Calculated properties

Zn at the (20-21)[1-210] symmetric tilt grain boundary in hcp Ru, one solute atom per 0.72 nm² | PBEsol (remark: the same calculation in r2SCAN missed its lab check) | segregation energy at the preferred site with respect to the substitutional position in bulk Ru (negative = exothermic) -0.74 eV